According to HSE06 ΔSCF on r²SCAN+rVV10 geometries, an O atom (in C5CrO5; bonded to C; O-C 1.15 Å) of the adsorbed product of the step Cr(CO)6 → Cr(CO)5* + CO on hydroxylated m-HfO₂(1̄11) slab with 2.3 singly coordinated and 2.3 bridge-bonded OH groups per nm² of surface (areal coverage of 0.76 per square nanometer) (remark: its lab check passed, but had no case like this; the product may have lower forms; less sure, as electrons probably drifted into a level that the hole pulls down) has a BE(O 1s) relative to E_vac of the surface prior to adsorption (single-line experimental calibration) of 538.14 eV and an oxygen 1s core-electron binding energy shift (ΔCEBE) from the same level in the substrate of 2.95 eV.
At the HSE06 ΔSCF on r²SCAN+rVV10 geometries level, an O atom (in HO2; bonded to O, and to C of the surface) of reacted O2 (turned into HO2 (with H from the slab, on C)) on α-cristobalite SiO₂(101) surface with 4.9 OCH₃ groups per nm² (areal coverage of 0.61 per square nanometer) (remark: its lab check passed, but had no case like this; other products may be lower; less sure, as electrons probably drifted into a level that the hole pulls down) shows a BE(O 1s) relative to E_vac of the surface prior to adsorption (single-line experimental calibration) of 538.83 eV and an oxygen 1s core-electron binding energy shift (ΔCEBE) from the same level in the substrate of 2.03 eV.
According to r²SCAN ΔSCF on r²SCAN+rVV10 geometries, a surface O atom (bonded to 3 Zr, and to W of the adsorbate; 0.3 Å below the adsorbate-free surface's top heavy atom) beside intact adsorbed WF6 on bare m-ZrO₂(1̄11) surface (areal coverage of 0.75 per square nanometer) (remark: its lab check passed, but had no case like this; at best metastable, as a reacted form is lower) has a BE(O 1s) relative to E_vac of the surface prior to adsorption (single-line experimental calibration) of 536.91 eV, an oxygen 1s core-electron binding energy shift (ΔCEBE) from the same level in the substrate of 1.76 eV, an initial-state contribution to the substrate-referenced oxygen 1s binding-energy shift of 1.44 eV and a relaxation contribution to the O 1s chemical shift with respect to the substrate peak of 0.32 eV.